First-principles data

binary-encounter-Bethe (BEB) theory on G0W0 levels//ωB97X-D3(BJ) run on gaseous Ta(iPr)Cl4, name: tetrachloro(isopropyl)tantalum (remark: not checked against measurements) finished: electron-impact TICS at 100 eV = 26.0 Å², electron-impact TICS at 200 eV = 20.1 Å², electron-impact TICS at 500 eV = 11.6 Å², electron-impact TICS at 1000 eV = 6.97 Å²